DFT results

Nb3MoS7Se (space group P3m1), +1% biaxial strain in the (0001) plane by GFN1-xTB (tight binding) => volume per atom 17 Å³/atom